First-principles data

DD-PBE0 predicts that O-vacancy defect in a-In-Ga-Zn-O of metal composition In:Ga:Zn = 3:1:1 (atomic) (sample #7, 168 atoms) (remark: a learned potential made the glass; not checked against measurements; the highest saddle's energy is only estimated; corrected for the glass's own relaxation) has a long-range migration barrier from the deepest site (charge +2) of 0.86 eV.

r2SCAN meta-GGA predicts that Al vacancy in Al5W (P6322) (remark: this method missed its lab check on diffusion in compounds) has an effective formation energy (stoichiometric crystal at 300 °C) of 1.46 eV.

transition-state theory on r²SCAN+rVV10 gives the reaction Ge-S + H2O → Ge-OH + H-S of one molecule with one Ge-S bond in amorphous GeS2 (at one 2.14 Å bond picked for a low transition state and for a low product, with the attacked Ge bonded to 3 S, and the leaving S to 2 Ge at an angle of 100° to the bond) (remark: not checked against measurements; a learned potential made the glass; may be several orders of magnitude too high; the attacked bond doesn't fully break; no tunnelling or back reaction) a log10 of the rate constant in s⁻¹ (once the molecule is beside the bond, 25 °C) of -6.6 and a log10 of the rate per bond in s⁻¹ (in equilibrium with the gas at 1 bar, 25 °C) of -6.6.

RPBE//rev-vdW-DF2 predicts that an adlayer of RuCp on Al-terminated RuAl(100) (supercell area of 1.61 nm²) (remark: not checked against measurements; a forced packing, past saturation) has a mean formation energy per adsorbate (5.0 per nm², against Ru(s), CH4(g) and H2(g)) of 7.34 eV.

DD-PBE0 on HSE06 geometries predicts that a complex of a N atom occupying an O lattice site and Cu at an interstitial site (N$_\text{O}$–Cu$_\text{i}$) in alpha-quartz SiO$_2$ (charge -1, spin 1/2, about C1 symmetry, nucleus: O with 2 Si at 1.60 to 1.74 Å and 1 Cu at 2.36 Å, 2.36 Å from the atom with the most spin) (remark: this charge is never the stable one) has an isotropic ¹⁷O hyperfine coupling a of -169 MHz, an axial ¹⁷O hyperfine coupling b (A∥ = a + 2b) of -26.2 MHz, a quadrupole coupling eQVzz/h of ¹⁷O of -4.48 MHz and a net spin on the atom (in its Voronoi cell) of 0.165 electrons.

r²SCAN ΔSCF on r²SCAN+rVV10 geometries gives a surface Ga atom (bonded to 3 O, and to C of the adsorbate; 1.8 Å below the adsorbate-free surface's top heavy atom) beside intact adsorbed C2H4 on bare amorphous InGaZnO4 (coverage 0.86 per nm²) (remark: its lab check passed, but had no case like this; one small patch, and a learned potential made the glass; its calibration, in a metal, may not carry over; a bond of the surface opens) a core-level Ga 2p3/2 binding energy (from the vacuum level of the adsorbate-free surface, calibrated to one measured line) of 1122.69 eV.

harmonic transition-state theory on r²SCAN+rVV10//rev-vdW-DF2 gives *Mo(NH$_2$)(HF) → *Mo(NH$_2$) + *HF on β-Mo$_2$N(001) (Mo/N-terminated) (remark: the same calculation in rev-vdW-DF2 missed its lab check on barriers; only an estimate, as no saddle converged) a log10 of the forward rate constant in s⁻¹ (200 °C) of 9.5, a log10 of the forward rate constant in s⁻¹ (300 °C) of 10.2, a log10 of the forward rate constant in s⁻¹ (400 °C) of 10.6 and a log10 of the backward rate constant in s⁻¹ (300 °C, per site at unit coverages) of 10.6.

r²SCAN+rVV10 gives (2,4-dimethylpentadienyl)(ethylcyclopentadienyl)ruthenium adsorbed on TiN(111), with a full layer of NH in the places of the next N (coverage 1.08 per nm², intact) (remark: not checked against measurements; an idealized termination) an adsorption energy (negative if bound) of -0.91 eV.

r2SCAN meta-GGA gives an O atom (bonded to 3 In and 1 Zn; 3.27 Å from the defect) at an O vacancy (charge 0; the missing O was bonded to 1 In and 3 Zn; nearest metals In at 1.5 Å, Zn at 1.7 Å, Zn at 2.4 Å, Zn at 2.4 Å and In at 3.4 Å) in amorphous InZnO_x (In/Zn = 1/1) (remark: such values missed their lab check; a learned potential made the glass) a quadrupole coupling C_Q of ¹⁷O of 1.94 MHz and a field-gradient asymmetry η of 0.72.

HISS predicts that the O$_2$ interstitial in amorphous In-Zn oxide with a cation ratio of In:Zn = 2:1 (at the edge of a void, where it stays an S = 1 O$_2$ molecule at net charge 0, neither O attached to a metal atom) (remark: a learned potential made the glass; not checked against measurements, and a related check on crystals missed; one site in one model) has a transition level below conduction band (0/-2) of 1.03 eV, a transition level below conduction band (0/-1) of 1.12 eV and a transition level below conduction band (-1/-2) of 0.93 eV.

DFT-LDA gives polar orthorhombic (Pca21) Hf0.5Zr0.5O2 with Zn on 3.12% of the cation sites and compensating vacancies on 1.56% of the O sites (stress-free, one quasi-random Zr16Hf15ZnO63 cell, single domain, axis 1 the long one and 3 along the polarization as counted from fluorite) (remark: not checked against measurements) a piezoelectric constant d33 of -2.7 pm/V, a piezoelectric constant d31 of -1.0 pm/V, a piezoelectric constant d32 of -2.7 pm/V, a piezoelectric constant d15 of -1.6 pm/V, a piezoelectric constant d24 of 8.6 pm/V and a piezoelectric constant d33,f of a clamped film (along c) of -3.95 pm/V.

r²SCAN+rVV10 gives the ligand transfer F* + Al(CH3)3 → CH3* + AlF(CH3)2, which hands CH3 to a top Si atom (originally bonded to 3 N and 1 F) on β-Si$_3$N$_4$(0001) surface terminated with 6.0 F and 6.0 NH per nm² (1.50 nm² supercell) a length of the new C-Si bond in the product of 1.86 Å.

r2SCAN meta-GGA predicts that a complex of a Li atom occupying a Ga lattice site and H at an interstitial site (Li$_\text{Ga}$–H$_\text{i}$) in monoclinic Ga$_2$O$_3$ (charge -1, at a 4-fold site of Ga, Cs symmetry, local vibrational mode: the highest of 2, mainly a stretch of O-H) has a share of the mode's kinetic energy (on the defect's H) of 0.94 and a share of the mode's kinetic energy (on an O 0.97 Å from the defect's H) of 0.06.

PBEsol ΔSCF on r²SCAN+rVV10 geometries gives a surface Al atom (bonded to 5 O, and to N of the adsorbate; 1.9 Å below the adsorbate-free surface's top heavy atom) beside intact adsorbed imidazole on OH-terminated amorphous Al$_2$O$_3$ (7.2 OH nm⁻²) (areal coverage of 0.90 per square nanometer) (remark: one small patch, and a learned potential made the glass; the surface is metastable, as it has a lower form) a core-level Al 2p3/2 binding-energy shift (relative to the substrate's own line) of 0.44 eV.

RPBE gives one Ru adatom on Ru(0001) with substitutional Ni at x = 0.25 in the first atomic layer (remark: the same calculation in r2SCAN+rVV10 missed its lab check on metal adatoms; the added element's arrangement is assumed) an adsorption energy from the free atom (negative if bound) of -4.950 eV.

binary-encounter-Bethe (BEB) theory on Hartree-Fock orbitals with an ωB97M-V threshold gives gaseous GaF2Cl (name: chlorodifluorogallium) a peak total electron-impact ionization cross section of 6.98 Å².

r²SCAN+rVV10 predicts that the band of the antisymmetric deformation of CH3 bonded to Si (6 modes per cell) at the reacting site after the step SiMe3Cl → SiMe3* + Cl* on clean (100) face of silicon with p(2×2)-ordered buckled dimers (1.2 nm² surface cell) (remark: not checked against measurements; this method's intensities are noisy on Si and Ge, and weak ones by twofold or more; the product may have lower forms) has an infrared intensity (per cell, field normal to the surface) of 2.9 km/mol.

r2SCAN meta-GGA predicts that an O atom (bonded to 3 In; to 3 In and 1 Zn without the defect; 2.50 Å from the defect) at interstitial H (charge +1; as a hydroxyl; nearest metals Zn at 2.4 Å, Zn at 2.4 Å, In at 2.7 Å, In at 2.8 Å and In at 2.8 Å) in a-InGaZnO (In:Ga:Zn = 2:1:3) (remark: such values missed their lab check; a learned potential made the glass) has a quadrupole coupling C_Q of ¹⁷O of 2.68 MHz and a field-gradient asymmetry η of 0.16.

detailed balance with unit sticking on r²SCAN+rVV10//rev-vdW-DF2 gives Al(N(CH3)2)3 adsorbed on Al/Ni-terminated NiAl(110) (remark: the same calculation in rev-vdW-DF2 missed its lab check on binding energies) a log10 of the desorption rate constant in s⁻¹ (200 °C) of -9.3, a log10 of the desorption rate constant in s⁻¹ (300 °C) of -4.3 and a log10 of the desorption rate constant in s⁻¹ (400 °C) of -0.9.

rev-vdW-DF2 predicts that Al(CH3)F adsorbed on Mo(110) (remark: some starts fell apart, so it may be short-lived) has a shortest bond from adsorbate Al to surface Mo of 2.65 Å, a shortest bond from adsorbate F to surface Mo of 2.24 Å, a Al-C bond length within the adsorbate of 1.96 Å, a C-H bond length within the adsorbate of 1.10 Å and a Al-F bond length within the adsorbate of 1.78 Å.

r2SCAN meta-GGA predicts that an added zinc atom in amorphous SiOₓ at x = 1.5 (q = 0, average of the lowest-energy sites of the cells) (remark: the glass is a bond-switching model) has a net spin moment of 0 μB.

r²SCAN+rVV10 gives a free-standing (100) film of 6 cation layers cut from polar orthorhombic (Pca21) ZrO2 (polar axis c, 1×2 cell, bare, doped with 2 Al for Zr and 1 O vacancy per 51 Å² cell, dopants in the second cation layer) (remark: this method missed its lab check; the doped film is only metastable; includes the doped film's leaving its phase with the dopants in the middle) a segregation energy from the film's middle (negative if favorable) of 0.052 eV per Al.

r2SCAN meta-GGA predicts that Sb_Ga at the (111) intrinsic stacking fault in GaN (F$\bar{4}$3m) (charge state 0) has a Bader charge of Sb (on the site nearest the fault plane) of 1.59 e, a distance from Sb to its nearest atom (on the site nearest the fault plane) of 2.131 Å, a Bader charge of Sb (far from the fault) of 1.60 e, a distance from Sb to its nearest atom (far from the fault) of 2.141 Å and a relaxation volume (far from the fault) of 10.6 Å³.

r²SCAN+rVV10 with HSE06 band edges predicts that O at an interstitial site (O$_\text{i}$) in 2H-WSe$_2$ (chemical potentials referenced to the elemental phases) (remark: a lower state may be missing; not checked against measurements) has a formation energy with Fermi level in mid gap of -0.35 eV and a most stable charge with Fermi level in mid gap of 0.00 e.

r²SCAN+rVV10 predicts that Hf(NEtMe)4 adsorbed on bare RuO2(110) (coverage 0.85 per nm², intact) (remark: this method missed its lab check; partly dissociated, with a bond stretched by over 18%; the slab's magnetism is unchecked; the slab's magnetism is probably much exaggerated; at best metastable, as a reacted form is lower in r2SCAN+rVV10) has an adsorption energy (negative if bound) of -3.66 eV.

RPBE//rev-vdW-DF2 predicts that the elementary step *ZnCl → *Zn + *Cl on W(110) (remark: the saddle is mainly another motion than the bond's breaking) has an activation barrier from the adsorbed reactant of 0.04 eV.

r²SCAN+rVV10 gives the etch step *Hf + *OH + HBr(g) → *Hf-Br + H2O(g) (HBr turning OH into H2O; once the site has reacted with 1 HBr) on clean m-HfO$_2$($\bar{1}$11) (1.31 nm² supercell) a Hf-Br distance at the transition state (a bond that the reaction forms) of 3.01 Å, a O-H distance at the transition state (a bond that the reaction forms) of 1.63 Å, a Br-H distance at the transition state (a bond that the reaction breaks) of 1.50 Å, a O-Hf distance at the transition state (a bond that the reaction breaks, shorter of two) of 2.19 Å, a O-Hf distance at the transition state (a bond that the reaction breaks, longer of two) of 2.25 Å and a lower bound on the transition state's imaginary frequency of 118 cm-1.

DFT-LDA gives wurtzite-type AlN with lanthanum substituted on 8.33% of the cation sites ((0001) growth plane, 0% biaxial strain, disorder represented by a single quasi-random Al$_{44}$La$_4$N$_{48}$ supercell) (remark: not checked against measurements) a longitudinal sound speed along c at open circuit of 9.58 km/s.

r²SCAN-D4//ωB97X-D3(BJ) gives the gas-phase dissociation SiEt(NMe2)2 → Si(NMe2)2 + C2H5 (remark: not checked against measurements) a bond dissociation energy at 0 K of 1.61 eV.

transition-state theory on r²SCAN-D4//PBE0-D3(BJ) predicts that the gas-phase reaction Si(vinyl)Cl3 → SiHCl3 + C2H2 (remark: not checked against measurements) has a log10 of the high-pressure rate constant in s⁻¹ (200 °C) of -27.5, a log10 of the high-pressure rate constant in s⁻¹ (300 °C) of -20.4 and a log10 of the high-pressure rate constant in s⁻¹ (400 °C) of -15.3.

r²SCAN with semicore states gives an O atom (bonded to 2 In, 1 Ga and 1 Zn at 1.88 to 2.31 Å) in a-InGaZnO (In:Ga:Zn = 3:1:2) (defect-free, melt-quenched sample 3) (remark: such values missed their lab check; a learned potential made the glass) a quadrupole coupling C_Q of ¹⁷O of 3.07 MHz.

HSE06 on r²SCAN+rVV10 geometries gives a 180° wall with an (010) wall plane in the polar o-phase (Pca2_1) of Hf$_{0.5}$Zr$_{0.5}$O$_2$ (with the tetragonal pattern kept and the polar layers shifted by half a cell, cations ordered in planes that alternate along c, at -2% biaxial strain across the polar axis) (remark: not checked against measurements) a wall energy of 337.8 mJ/m² and a barrier for the whole wall to move one step (with oxygen staying in its cation tetrahedron) of 74.9 mJ/m².